ωB97M-V//ωB97X-D3(BJ) gives the gas-phase dissociation As(OMe)2⁺ → As(OMe)⁺ + OCH3 (remark: not checked against measurements) a 0 K dissociation energy of 4.02 eV.